First-principles data

[B2GP-PLYP-D3(BJ)//ωB97X-D3(BJ)] electron-impact ion-pair formation from gas-phase Ge(SiCl3)Cl3 producing GeCl3⁻ and SiCl3⁺ (remark: not checked against measurements): thermochemical threshold at 0 K = 7.01 eV
[r2SCAN+rVV10//rev-vdW-DF2] cyclo[CH2CH2CH2CHCH](ads) on Mo(321) (remark: the same calculation in rev-vdW-DF2 missed its lab check on binding energies): harmonic-oscillator adsorption free energy at 10 Pa, 200 °C = -0.90 eV, harmonic-oscillator adsorption free energy at 10 Pa, 300 °C = -0.63 eV, harmonic-oscillator adsorption free energy at 10 Pa, 400 °C = -0.36 eV